Formula & Symmetry & System & Theory & Result \\
\hline
C4H8MnN2O6 & C2/c & - & r2SCAN+U+rVV10 and HSE06 & total (electronic + ionic) dielectric constant 4.7 \\
ZrTaVO6 & P42nm & at 300 K & r2SCAN+U & ω at 50% κ$_{ph}$ accumulation (100 nm grains) 86 cm^-1; ω at 90% κ$_{ph}$ accumulation (100 nm grains) 254 cm^-1 \\